Simulation summary

PbVO3Cl (space group Pnma) by HSE06 → electronic contribution to the dielectric constant 4.89, index of refraction (n) 2.21, birefringence Δn 0.226, normal-incidence reflectance below the band gap 0.142, electronic dipole polarizability 12.6 Å³ per formula unit
monoclinic SrYCuS3 (space group P21/m) by r2SCAN → electronic contribution to the dielectric constant 5.68, ionic contribution to the dielectric constant 7.21, index of refraction (n) 2.38, birefringence Δn 0.218, normal-incidence reflectance below the band gap 0.167, electronic dipole polarizability 19.8 Å³ per formula unit
SrSe2O5 (space group P-1) by r2SCAN → electronic contribution to the dielectric constant 3.16, ionic contribution to the dielectric constant 4.69, index of refraction (n) 1.78, birefringence Δn 0.109, normal-incidence reflectance below the band gap 0.078, electronic dipole polarizability 12.8 Å³ per formula unit
normal spinel magnesium orthotitanate by r2SCAN → electronic contribution to the dielectric constant 3.56, ionic contribution to the dielectric constant 6.01, index of refraction (n) 1.89, birefringence Δn 0.000, normal-incidence reflectance below the band gap 0.094, electronic dipole polarizability 8.08 Å³ per formula unit [observed: refractive index 1.959 (cubic, at 589 nm)]
tetragonal Zn2SnSe4 (space group I-42m) by HSE06 → electronic contribution to the dielectric constant 6.69, index of refraction (n) 2.59, birefringence Δn 0.040, normal-incidence reflectance below the band gap 0.196, electronic dipole polarizability 27.6 Å³ per formula unit
tetragonal K2CuP2O7 (space group P-421m) by r2SCAN and HSE06 → electronic contribution to the dielectric constant 2.43, ionic contribution to the dielectric constant 3.08, index of refraction (n) 1.56, birefringence Δn 0.101, normal-incidence reflectance below the band gap 0.048, electronic dipole polarizability 13.8 Å³ per formula unit
monoclinic Ca2InMoO6 (space group P21/c) by HSE06 → electronic contribution to the dielectric constant 4.47, index of refraction (n) 2.11, birefringence Δn 0.044, normal-incidence reflectance below the band gap 0.128, electronic dipole polarizability 15.8 Å³ per formula unit
YVO3 (space group Imma) by r2SCAN+U and HSE06 (remark: has imaginary modes) → electronic contribution to the dielectric constant 4.77, index of refraction (n) 2.18, birefringence Δn 0.143, normal-incidence reflectance below the band gap 0.138, electronic dipole polarizability 7.55 Å³ per formula unit, frequency of the highest polar LO mode 778 cm^-1
Li3BO3 (space group P21/c) by r2SCAN → electronic contribution to the dielectric constant 2.54, ionic contribution to the dielectric constant 4.11, index of refraction (n) 1.59, birefringence Δn 0.068, normal-incidence reflectance below the band gap 0.052, electronic dipole polarizability 4.86 Å³ per formula unit
orthorhombic scandium molybdate by HSE06 → electronic contribution to the dielectric constant 3.00, index of refraction (n) 1.73, birefringence Δn 0.030, normal-incidence reflectance below the band gap 0.072, electronic dipole polarizability 29.5 Å³ per formula unit
monoclinic Ca3Mo2O7 (space group Cc) by HSE06 → electronic contribution to the dielectric constant 5.27, index of refraction (n) 2.30, birefringence Δn 0.073, normal-incidence reflectance below the band gap 0.155, electronic dipole polarizability 21.4 Å³ per formula unit
rhombohedral Ca3NiMnO6 (space group R-3c) by HSE06 → electronic contribution to the dielectric constant 4.27, index of refraction (n) 2.07, birefringence Δn 0.163, normal-incidence reflectance below the band gap 0.121, electronic dipole polarizability 15.7 Å³ per formula unit
wurtzite-stannite Cu2HgGeS4 (space group Pmn21) by r2SCAN → electronic contribution to the dielectric constant 9.74, ionic contribution to the dielectric constant 4.37, index of refraction (n) 3.12, birefringence Δn 0.111, normal-incidence reflectance below the band gap 0.265, electronic dipole polarizability 28.3 Å³ per formula unit
monoclinic Ca2PtScO6 (space group P21/c) by HSE06 → electronic contribution to the dielectric constant 7.92, index of refraction (n) 2.81, birefringence Δn 0.336, normal-incidence reflectance below the band gap 0.226, electronic dipole polarizability 19.9 Å³ per formula unit
monoclinic Ga4SiO8 (space group C2/m) by HSE06 → electronic contribution to the dielectric constant 3.34, index of refraction (n) 1.83, birefringence Δn 0.068, normal-incidence reflectance below the band gap 0.086, electronic dipole polarizability 14.2 Å³ per formula unit
NiCo2F6 (space group P42/mnm) by r2SCAN+U and HSE06 → electronic contribution to the dielectric constant 2.43, ionic contribution to the dielectric constant 3.01, index of refraction (n) 1.56, birefringence Δn 0.028, normal-incidence reflectance below the band gap 0.048, electronic dipole polarizability 7.96 Å³ per formula unit